DFT results

formula & symmetry & case & theory & result \\
\hline
tetragonal N₅Nb₄ & I4/m & (100)-plane biaxial strain: -4.5%, cell clamped out of plane & PBE & mean nearest-neighbor separation 2.041 Å; shortest N–neighbor distance in the first coordination shell 2.013 Å; maximum first-shell bond length around nitrogen 2.209 Å \\
tetragonal HfNbO₈VZr & I4̄ & under an applied pressure of 3 GPa & r²SCAN & magnetic moment per atom 0.2 μ_B/atom \\
CrB-type AlHf & - & under an applied pressure of 5 GPa & r²SCAN & calculated band gap 0.0 eV \\
Hf3ZrO8 & P-4m2 & +0.8% biaxial strain in the (100) plane & PET-MAD-S 1.6 (machine-learned potential) & strain energy per atom 1.467 meV/atom; average in-plane stress (tensile positive) 2.483 GPa \\
AgAu4Pd & P-6m2 & at 6 GPa & PBEsol & dilatation ΔV/V -3.362 % \\
tetragonal ordered Cd₀.₅Hg₀.₅Te & P4̄m2 & uniaxial strain ∥ [100]: +2% & PW91 & strain energy per atom 1.497 meV/atom; uniaxial normal stress (compression negative) 0.708 GPa \\
Cr6CdGe & Pm-3 & - & PBEsol & near-Fermi-level density of states (DOS, window half-width ≈ 0.2 eV) 0.694 states/eV per atom; VRH shear modulus G 103.8 GPa; VRH Young's modulus 267.4 GPa; elastic stiffness coefficient c11 381.2 GPa; elastic stiffness coefficient c12 124.8 GPa; elastic stiffness coefficient c44 90.12 GPa \\
Mg2ZnO3 & I4/mmm & +1.6% biaxial strain in the (001) plane, other dimensions held & PBEsol & static relative permittivity 16 \\
cubic LiRu₂W & Fm3̄m & - & PBE+SOC & near-Fermi-level density of states (DOS, window half-width ≈ 0.2 eV) 0.735 states/eV per atom; Fermi velocity averaged over the Fermi surface 3.797 10⁵ m/s \\
trigonal ordered Cd₀.₂₅Hg₀.₂₅Zn₀.₅Se & P3m1 & using the CdHgZn₂S₄ cell parameters & PBE & hole effective mass mh* harmonically averaged over directions 0.185 m0 \\
hexagonal Mo₃ReS₈ & P6̄m2 & ε_biax = +2.4% in the (0001) plane & PBE+D3(BJ) & cell length a 3.222 Å; unit-cell parameter c 23.76 Å; density 5.679 g/cm3; mean nearest-neighbor separation 2.409 Å; shortest S–neighbor distance in the first coordination shell 2.388 Å; maximum first-shell bond length around sulfur 2.416 Å \\
monoclinic Nb₆O₂₁Ti₂V & Cm & - & r²SCAN & magnetic moment per atom 0.0 μ_B/atom \\